Calculated properties

- low-density amorphous InGaZnO4 (5.53 g/cm³), O atom (bonded to 1 Ga and 2 Zn; 1.96 Å from the defect) at interstitial H (charge +1; as a hydroxyl; nearest metals Zn at 2.5 Å, Ga at 2.5 Å, Zn at 2.5 Å, Ga at 2.7 Å and Zn at 3.0 Å): HSE06 on r²SCAN geometries (remark: such values missed their lab check; a learned potential made the glass) ¹⁷O quadrupole coupling constant (C_Q) -3.58 MHz